Simulation summary

PET-MAD-S 1.6 (machine-learned potential) gives intermetallic Ti4CuBi2 (I4/mcm, No. 140) a bulk modulus B0 of 87 GPa.